Calculated properties

crystal; space group; case; method; result; experiment
Bi₃BaO₅Cl; Cm, #8; -; hybrid DFT (HSE06); energy of formation -1.47 eV per atom; -
smithsonite (zinc carbonate); -; -; DFT (r2SCAN); bulk modulus 136 GPa; bulk modulus = 124 GPa
boron nitride (BN); F4̄3m, #216; compare: structure; DFT-PBEsol; band gap in PBEsol 4.30 eV; band gap = 6.4 eV (zincblende, 300 K, indirect)
Y₂LuO₄F; C2/m, #12; -; hybrid DFT (HSE06); energy of formation -3.75 eV per atom; -
hafnium titanate (HfTiO₄); P2/c, #13; -; DD-r2SCANH with spin-orbit coupling; excess of the least direct gap over the band gap by DD-r2SCANH 0.04 eV; -
CoNiLi₂O₄; C2/m, #12; -; r2SCAN+U; "density 4.99 g/cm³; energy above competing phases 48 meV/atom"; -
AuFe₂KTe₄; P2, #3; -; r2SCAN+rVV10; "largest atomic moment 3.32 μB; magnetisation 0.00 T; lead of parallel spins over the best other order -222 meV per magnetic atom"; -
Tl2HgCd2Te4; C2/c; -; r2SCAN+rVV10; bulk modulus 27 GPa; -